Computed values

- α-cristobalite SiO2(101) surface with a single-silanol density of 4.9 nm⁻², reaction O-SiHCl2* + H2O + H2O → O-SiHCl(OH)* + HCl + H2O (co-reactant's ligand exchange; following O-H* + SiHCl3 → O-SiHCl2* + HCl; the grafted Si is bonded to one O of the surface), 1.63 nm² cell: transition-state theory on ωB97M-V//r²SCAN+rVV10 (remark: r2SCAN+rVV10 missed its lab check on barriers; a higher saddle may lie on the way; the products lie above the transition state) log10(k/s⁻¹) from the adsorbed state at 100 °C 4.3, log10(k/s⁻¹) from the adsorbed state at 200 °C 5.9, log10(k/s⁻¹) from the adsorbed state at 300 °C 6.9, log10(k/s⁻¹) from the adsorbed state at 400 °C 7.6
- interstitial H2 molecule in a-GaZnO with Ga:Zn = 2:1: HSE06 (relaxed in HSE06) (remark: a learned potential made the glass; not checked against measurements) H2 migration barrier standard deviation (lowest single hop per site, over sites next to voids, defect charge 0) 0.46 eV, standard deviation over void-adjacent sites of the lowest single-step barrier for H2 dissociation into a metal-bound H and a hydroxyl in charge state 0 0.22 eV
- Si3N4 in #176, β-Si3N4-type structure, in uniaxial strain normal to (0001), lateral lattice held: DFT-r2SCAN lowest phonon frequency at 21% tensile strain (small-supercell wavevectors, translational modes excluded, negative if imaginary) 4.62 THz
- melt-quenched amorphous InGaZnO4 (quench rate 270 K/ps), interstitial H (charge +1): DFT-r2SCAN (remark: not checked against measurements; a learned potential made the glass; without the cell's charged background, about 0.2 eV higher per unit of positive charge; with the core hole its sign may differ; some sites include a lasting rearrangement of the glass) initial-state ΔEB(O 1s) (mean for non-hydroxyl O within 4 Å of the defect, referenced to the same atoms in the defect-free cell, averaged over 32 sites) 0.10 eV, initial-state O 1s binding energy shift (averaged over non-hydroxyl O within 4 Å of the defect, relative to the same atoms in the defect-free structure, minimum of 32 sites) -0.10 eV, initial-state ΔEB(O 1s) (mean for non-hydroxyl O within 4 Å of the defect, referenced to the same atoms in the defect-free cell, highest of 32 sites) 0.26 eV
- clean Si(001)-(2×1) apart from the reaction site, reaction PH2* → PH* + H* (decomposition of an adsorbed fragment; the group's H moves to a surface Si atom that is two bonds from its site, and its P atom bonds to a surface Si atom that is two bonds from its site) at the two atoms of one dimer (Ge-PH2 and Ge-H), 2.36 nm² cell: RPBE//r²SCAN+rVV10 (remark: not checked against measurements; a bare dimer is flat rather than buckled in some state) ΔrE -0.13 eV, ΔE to the best-site product found -0.54 eV
- amorphous In-Ga-Zn-O (In:Ga:Zn = 2:1:2), In atom (bonded to 5 O; to 6 O without the defect; 3.65 Å from the defect) at interstitial H (charge +1; as a hydroxyl; nearest metals Ga at 2.3 Å, Ga at 2.5 Å, Zn at 2.7 Å, Ga at 3.3 Å and In at 3.3 Å): DFT-r2SCAN (remark: not checked against measurements; a learned potential made the glass; includes a lasting rearrangement of the glass; without the cell's charged background, about 0.2 eV higher per unit of positive charge; with the core hole its sign may differ) In 1s XPS binding energy shift (initial-state approximation) referenced to the mean of all In sites in the defect-free film 0.29 eV, ΔEB(In 1s, initial state) with respect to the same site in the defect-free cell 0.05 eV
- gas-phase reaction Zr(CH3)2Cp2 → Zr(CH3)2Cp + Cp: r²SCAN-D4//PBE0-D3(BJ) (remark: not checked against measurements) ΔH_rxn at 298 K 407.7 kJ mol⁻¹
- Ru in #194, Ru-site Mo at the energy barrier top for 1/3[-12-10] shear on (10-10): DFT-r2SCAN Bader charge of Mo at the site nearest the fault plane 0.84 e, nearest-neighbor distance of Mo on the site nearest the fault plane 2.541 Å, Bader charge on Mo in the bulk-like region far from the fault 0.84 e, shortest bond length of Mo in the bulk-like region away from the fault 2.65 Å, relaxation volume far from the fault 1.9 Å³
- a-Al2O3 with F coverage of 7.2 nm⁻², surface Al atom (bonded to 3 O and F, and to F of the adsorbate; 3.2 Å below the adsorbate-free surface's top heavy atom) beside reacted XeF2 (split into Xe (with no bond to the surface) and 2 × F (on Al)), coverage 0.90 per nm²: r²SCAN on r²SCAN+rVV10 geometries (remark: one small patch, and a learned potential made the glass; the surface is metastable, as it has a lower form; other products may be lower) ground-state QTAIM charge of Al 2.52 e, final-state Bader charge of Al, including the core-hole charge 3.04 e
- amorphous In-Ga-Zn oxide (In:Ga:Zn = 1:1:4), O atom (bonded to 1 Ga and 3 Zn; 2.59 Å from the defect) at interstitial H (charge +1; as a hydroxyl; nearest metals Zn at 2.3 Å, Zn at 2.4 Å, Zn at 2.4 Å, Zn at 2.6 Å and Zn at 2.7 Å): HSE06 on r²SCAN geometries (remark: such values missed their lab check; a learned potential made the glass; includes a lasting rearrangement of the glass) ¹⁷O quadrupole coupling constant (C_Q) 2.47 MHz
- isolated neutral V–Ge atom pair, lowest electronic state found, relative to the separate atoms: scalar-relativistic Hartree-Fock (remark: not checked against measurements) interatomic potential energy U(r) at r = 2 Å 1.566 eV, interatomic potential energy U(r) at r = 2.2 Å -0.071 eV
- AlH2F adsorbed on Al-terminated Al3Ta(110): rev-vdW-DF2 minimum Al(ads)-Al(surf) bond distance 2.69 Å, shortest Al–Ta bond length between adsorbate and surface 2.78 Å, shortest F–Al bond length between adsorbate and surface 1.90 Å, shortest H–Al bond length between adsorbate and surface 1.76 Å, Al–F bond length in the adsorbate 1.86 Å, d_max(Al-H) within the adsorbate 1.80 Å
- interstitial H near the interface of SiO2 on Si(001) (model 2), 1.9 Å into the Si from interface 2, bonded to 2 Si at charge +1, bonded to 1 Si at charge -1: HISS (remark: one site in one model; shallow levels aren't counted) thermodynamically stable charge state with the Fermi level at the Si valence band maximum 1 e, stable charge state at the Si CBM -1 e
- bcc Mo(211) under a thin melt-quenched SiO2 layer, layer of 39 atoms per nm², mean of 2 samples, 146 Å² surface cell: DFT-r2SCAN (remark: a learned potential made the layer) d(Mo–O), mean over bonds between added atoms and substrate 2.16 Å, d(Mo–Si), mean over bonds between added atoms and substrate 2.75 Å
- V_O defect in amorphous In-Ga-Zn oxide, In/Ga/Zn = 3/1/1, 168-atom sample no. 7, Fermi level at the conduction band minimum, against ½O2: HISS (remark: a learned potential made the glass; not checked against measurements; corrected for the glass's own relaxation) combined formation (lowest) and long-range migration energy, E_f + Eb, in the +2 charge state 3.50 eV
- hydroxylated m-ZrO2(-111) (4.5 μ-OH per nm²), band of the O-H stretch of OH bonded to two Zr (the higher in wavenumber of 2 such; one mode per cell) at the reacting site after the step O-H* + MoO2Cl2 → O-MoO2Cl* + HCl, 1.3 nm² cell: rev-vdW-DF2 (remark: not checked against measurements; the product may have lower forms) infrared intensity per cell for polarization perpendicular to the surface 17 km/mol
- Si(CH3)3* → Si(CH3)2* + CH3* on Al-terminated θ-CuAl2(001): rev-vdW-DF2 (remark: not checked against measurements) surface reaction energy ΔE, each adsorbate in its own cell -0.05 eV
- the aqueous equilibrium [Sr(H2PO4)(H2O)7]⁺ ⇌ [Sr(HPO4)(H2O)7] + H⁺, ligand, in any protonation state: phosphate: r²SCAN-D4/SMD//B3LYP-D4 with no outer waters and a literature proton hydration energy (remark: the same calculation in ωB97M-V/SMD missed its lab check; the method's mean absolute error on like measurements is 4.0 log units) acid ionization constant (pK_a) at 25 °C 6.8
- clean Cu(111), reaction Hf(NEtMe)4 → C12H31HfN4* + H* (by C-H scission; Hf(NEtMe)4 = tetrakis(ethylmethylamido)hafnium) at a full inhibitor layer of butanethiol (bound by BuSH → C4H9S* + ½ H2; 6.1 per nm²), less one molecule per cell,, 1.48 nm² cell, gas at 10 Pa: transition-state theory on r²SCAN+rVV10 (remark: not checked against measurements; a surface atom is drawn up, over an unknown barrier; an unconfirmed saddle; with estimated vibrations) log10 of the rate constant of the reverse reaction in s⁻¹ at 250 °C 9.5
- bare W(110), ordered monolayer of the carboxylic acid C3H6O2 (R-COOH → RCOO* + ½ H2, R = ethyl): r²SCAN+rVV10 on rev-vdW-DF2 geometries (remark: not checked against measurements; a small difference, which magnifies errors; at one density or more, a carboxylate has bent over, and binds through its carbon too) reaction energy ΔEr per molecule inserted into the monolayer (from 3.54 to 4.04 molecules/nm², negative if downhill) -2.2 eV
- Hf0.5Zr0.5O2, polar orthorhombic phase (Pca21), (111) film at +1% biaxial strain, one quasi-random Hf16Zr16O64 cell, single domain, axis 1 the long one and 3 along the polarization as counted from fluorite: r²SCAN+rVV10 e33^clamped-ion 0.64 C m⁻², internal-strain contribution to the piezoelectric constant e33 -2.08 C m⁻², clamped-ion C33 429 GPa
- aqueous cleavage of the Si-O bond of Si(OH)2-O in the ring Si(OH)2O(Si(OH)2O)3 (a cluster model of SiO2) by acid hydrolysis with H3O⁺, 3 further explicit waters, etchant at 1 mol/L, associative path: ωB97M-V/SMD//B3LYP-D4 (remark: this method missed its lab check; probably too high, as the hydronium must stay beside the bond) reactant complex (RC) electronic energy relative to infinitely separated reactants -62.5 kJ mol⁻¹, electronic energy of the first transition state (Si-O bond formation) relative to the separated reactants -15.1 kJ mol⁻¹, electronic energy ΔE of the first intermediate (an adduct) with the separated reactants as zero -16.7 kJ mol⁻¹, second-step (H transfer) transition-state electronic energy relative to the reactants at infinite separation 2.0 kJ mol⁻¹, electronic energy of the second reaction intermediate (adduct) measured from the reactants at infinite separation -1.3 kJ mol⁻¹, E_elec of the Si–O cleavage/H-transfer transition state TS3 relative to the sum of the isolated reactant energies 5.0 kJ mol⁻¹
- monoclinic HfO2, interstitial iridium (Ir_i), charge +3: DFT-r2SCAN (remark: such values missed their lab check, which had only other elements; the frozen core may make Hf's shifts 10 to 20% too large) average change in hafnium 4f binding energy from its perfect-crystal value for 2 atoms 2.6 Å from the defect center (initial-state approximation) 0.58 eV, average change in hafnium 4f binding energy from its perfect-crystal value for 2 atoms 3.0 Å from the defect center (initial-state approximation) 0.80 eV, average change in hafnium 4f binding energy from its perfect-crystal value for 2 atoms 3.3 Å from the defect center (initial-state approximation) 0.55 eV
- 5-layer stack of MoS2 in AbA BcB AbA BaB CbC stacking, sites lettered from the bottom, anions in capitals: DFT (LDA) (remark: not checked against measurements) perpendicular separation of neighbouring atomic planes across the gap between layers 1 and 2 from the bottom 2.893 Å, perpendicular separation of neighbouring atomic planes across the gap between layers 2 and 3 from the bottom 2.897 Å, perpendicular separation of neighbouring atomic planes across the gap between layers 3 and 4 from the bottom 2.927 Å, perpendicular separation of neighbouring atomic planes across the gap between layers 4 and 5 from the bottom 2.893 Å